DFT results

Calculations on tetragonal SrRh2Al2(100) surface (space group P4/nmm) (slab thickness = 4.3 Å) with DFT (PBEsol) yield a specific surface energy of 1.2 J/m^2.

With r²SCAN+D3(BJ), we obtain for monoclinic Cu2GeO3(010) surface (space group Cc) (slab thickness = 5.3 Å) a specific surface energy of 1.0 J/m^2.

Calculations on tetragonal Ca2PdIn(110) surface (space group P4/mmm) (slab thickness = 9.9 Å) with DFT-LDA (remark: doubtful: it includes the strain energy of another functional's geometry) yield a specific surface energy of 0.8 J/m^2.

With DFT (PBEsol), we obtain for CaCl2-type platinum(IV) oxide(110) surface (slab thickness = 6.4 Å) a specific surface energy of 1.3 J/m^2.

With PET-OMat-S (machine-learned potential), we obtain for the (010) surface of PtNi4CuAl4 (space group Amm2) (5.7 Å film) a specific surface energy of 1.7 J/m^2.

Calculations on the (100) surface of ScAuAg (space group P4/nmm) (8.8 Å film) with r2SCAN meta-GGA yield a specific surface energy of 1.6 J/m^2.

With DFT (PBEsol), we obtain for monoclinic La2PtSn2(010) surface (space group C2/m) (slab thickness = 9.3 Å) a specific surface energy of 1.2 J/m^2.

Calculations on the (311) surface of Mg2Si (space group Fm-3m) (5.7 Å film) with DFT-LDA (remark: doubtful: it includes the strain energy of another functional's geometry) yield a specific surface energy of 1.3 J/m^2.

Calculations on tetragonal nickel(II) selenide(101) surface (space group P42/mnm) (slab thickness = 9.3 Å) with r2SCAN meta-GGA yield a specific surface energy of 0.6 J/m^2.

With DFT (PBEsol), we obtain for monoclinic In4AlAs3Sb2(010) surface (space group Cm) (slab thickness = 4.4 Å) a specific surface energy of 0.4 J/m^2.

Calculations on the (100) surface of Ca6ZnGa (space group I4/mmm) (13.1 Å film) with HSE06 hybrid DFT (remark: doubtful: it includes the strain energy of another functional's geometry) yield a specific surface energy of 0.6 J/m^2.

Calculations on monoclinic MoRuNi(010) surface (space group P21/m) (slab thickness = 4.2 Å) with DFT (PBEsol) yield a specific surface energy of 2.7 J/m^2.

With r²SCAN+rVV10, we obtain for tetragonal AuCu2Zn(100) surface (space group I-4m2) (slab thickness = 9.4 Å) a specific surface energy of 1.7 J/m^2.

Calculations on orthorhombic KAuSe(010) surface (space group Cmcm) (slab thickness = 12.2 Å) with r2SCAN meta-GGA yield a specific surface energy of 0.2 J/m^2.

With MACE-MPA-0 (machine-learned potential), we obtain for orthorhombic Hf3ZnO(110) surface (space group Cmcm) (slab thickness = 9.6 Å) a specific surface energy of 1.9 J/m^2.

With BEEF-vdW, we obtain for the (10-10) surface of Zr3RhPd2Al3 (space group P-62m) (6.2 Å film) (remark: doubtful: it includes the strain energy of another functional's geometry) a specific surface energy of 1.9 J/m^2.

With r2SCAN meta-GGA, we obtain for trigonal Rb2LiCrI6(10-10) surface (space group P-3m1) (slab thickness = 13.6 Å) a specific surface energy of 0.1 J/m^2.

With DFT (PBEsol), we obtain for monoclinic InGa3AlP5(010) surface (space group Cm) (slab thickness = 3.9 Å) a specific surface energy of 0.7 J/m^2.

With DFT (PBEsol), we obtain for orthorhombic V3SiC(001) surface (space group Pnma) (slab thickness = 16.7 Å) a specific surface energy of 3.0 J/m^2.

Calculations on tetragonal silver(II) sulfate(100) surface (space group I-4) (slab thickness = 11.7 Å) with DFT-LDA (remark: doubtful: it includes the strain energy of another functional's geometry) yield a specific surface energy of 0.3 J/m^2.

Calculations on monoclinic Mg3Se2Te(010) surface (space group Cc) (slab thickness = 19.4 Å) with r2SCAN meta-GGA yield a specific surface energy of 0.4 J/m^2.

With HSE03, we obtain for cubic IrCoCuAl(110) surface (space group F-43m) (slab thickness = 8.2 Å) (remark: doubtful: it includes the strain energy of another functional's geometry) a specific surface energy of 1.7 J/m^2.

Calculations on orthorhombic UPb2(100) surface (space group Cmmm) (slab thickness = 9.0 Å) with SevenNet-0 (machine-learned potential) yield a specific surface energy of 0.3 J/m^2.

Calculations on orthorhombic TiTaMo2(010) surface (space group Cmcm) (slab thickness = 8.9 Å) with SOGGA (remark: doubtful: it includes the strain energy of another functional's geometry) yield a specific surface energy of 2.8 J/m^2.